Computed values

Crystal  Space group  System  Functional  Result
Ba2ScFeO6  P4/mmm  spins 120° spiral  DFT-PBEsol  mean nearest-neighbor separation 2.088 Å
GaBPAs  No. 160  (0001) in-plane biaxial strain of +2.4%, no out-of-plane cell relaxation  DFT-HSE06  mean nearest-neighbor separation 2.118 Å; shortest bond length from P to its first coordination sphere 1.963 Å; distance from phosphorus to the furthest atom in its first coordination sphere 1.963 Å